First-principles data

## wurtzite CdS (P63mc), (11-20) surface, 10.5 Å film
r2SCAN results
electron affinity: 4.23 eV
measured: CdS (P63mc): electron affinity = 4.5 eV (n-type)

## rock-salt HfC(001) surface, 9.2 Å slab
SevenNet-l3i5 (machine-learned potential) results
surface energy: 1.91 J/m2
measured: HfC (phase not stated): mean surface energy = 1.825 J/m² (1773 K, multiphase equilibrium)

## alpha-Ga2O3(0001) surface, 4.5 Å slab
PBEsol results
electron affinity: 3.79 eV
measured: Ga2O3 (C2/m): electron affinity = 4 eV

## orthorhombic Cu3Ni(110) surface (Pmmm), 8.3 Å slab
PBEsol results
remark: doubtful
density of states within about 0.2 eV of the Fermi level: 0.625 states/eV per atom

## orthorhombic Si2CGe (Pmn2_1)
revPBE+D3(BJ) results
density of states within about 0.2 eV of the Fermi level: 0.132 states/eV per atom

## monoclinic NbVO5 (P2/m)
PBEsol results
energy of formation: -2.42 eV/atom

## rhombohedral Sb (R-3m), neutral C interstitial, 32-atom cell
PBE results
density of states within about 0.4 eV of the Fermi level: 0.341 states/eV per atom

## rhombohedral C (R-3m), 2D sheet, layer count 3
rev-vdW-DF2 results
cleavage energy: 0.38 J/m2

## monoclinic In2SeS (Cm), neutral In vacancy (VIn) (site 1 of 6), 36-atom cell, chemical potentials of the pure elements
SevenNet-l3i5+D3(BJ) (machine-learned potential) results
defect formation energy: 2.21 eV

## hexagonal MoP(11-20) surface, 4.8 Å slab
revPBE results
density of states within about 0.2 eV of the Fermi level: 0.413 states/eV per atom

## orthorhombic LaKSiCO6 (Pmn2_1)
PBE+D3(BJ) results
remark: doubtful: it includes the strain energy of another functional's geometry
energy of mixing from KLaC2O6 and KLaSi2O6 in the Pmn21 structure: 7.589 meV/atom

## B2 ScRu (Pm-3m), (110) surface, 9.1 Å film
PBE results
mean distance to the nearest neighbour: 2.727 Å
distance between the film's outermost nuclei: 6.724 Å
shortest distance between two atoms: 2.726 Å